DFT results

[DFT (PBEsol)] Y3PtIn5 [No. 189]: energy of formation = -0.7 eV per atom
[BEEF-vdW] Ba2Ti13O22 [No. 64]: energy of formation = -3.0 eV per atom